Simulation summary

RPA predicts that rock-salt RbF (on the r2SCAN structure) has a B_0 of 30 GPa. Measurements on RbF (Fm-3m) find a bulk modulus of 26.68 GPa (rocksalt, 298 K, isothermal, from compiled elastic constants).